[a test of r²SCAN's magnetic order (no splitting calculated)] Gd3RuO7 (Cmc21) (remark: not an altermagnet): HSE06 mean altermagnetic band splitting = 0.000 eV
[r²SCAN+U] Fe5O8 (C2/m): theoretical density = 4.74 g/cm³, energy relative to the most stable decomposition products = 116 meV/atom
[r2SCAN] BaSr2Mn4Hg2As4 (Cmmm): calculated E_g = 0.0 eV
[r2SCAN] W6Mn23 (R-3m): theoretical density = 10.30 g/cm³, energy relative to the most stable decomposition products = 234 meV/atom, crystal binding energy relative to isolated atoms = 3.98 eV atom⁻¹, DOS(E_F) = 0.56 per eV per atom
[r²SCAN+rVV10] Ag2Hg2GeO5 (P1): net magnetization = 0.0 Bohr magnetons per atom
[r2SCAN] ZnFe2S4 (Ama2): maximum local moment m_max = 3.46 Bohr magnetons, saturation magnetization = 0.00 T, E(lowest non-FM order) − E(FM) = -427 meV per magnetic atom
[r²SCAN+rVV10] Bi2WO7 (P-1): net magnetization = 0.0 Bohr magnetons per atom
[r2SCAN] Ti17CrAl6 (Amm2): modulus of elasticity in shear = 56 GPa, modulus of elasticity in tension = 144 GPa